First-principles data

Crystal	Symmetry	Case	Theory	Remark	Result
beta-Ga2O3	C2/m	Fe on Ga's site, charge +1, spin 2, on the Ga site with 6 O at a mean 2.00 Å, about C1 symmetry	r²SCAN on HSE06 geometries	the ground state is unsure	total spin population on the Fe atoms 3.44 electrons; total spin population on the Ga atoms 0.04 electrons; total spin population on the O atoms 0.51 electrons
rutile TiO2	P42/mnm	Fe on Ti's site, charge -2, spin 2, about D2h symmetry	HSE06	-	total spin population on the Fe atoms 3.70 electrons; total spin population on the O atoms 0.22 electrons; total spin population on the Ti atoms 0.08 electrons
monoclinic zirconium(IV) oxide	P2₁/c	Fe_Zr defect, Q = +2, S = 3, ~C1	PBEsol on HSE06 geometries	not a gapped ground state in this method	total spin population on the Fe atoms 3.20 electrons; total spin population on the O atoms 2.81 electrons; total spin population on the Zr atoms -0.01 electrons
wurtzite GaN	P63mc	interstitial Fe, charge +1, spin 3/2, about C3v symmetry	DD-PBE0 on HSE06 geometries	-	total spin population on the Fe atoms 2.75 electrons; total spin population on the Ga atoms 0.03 electrons; total spin population on the N atoms 0.23 electrons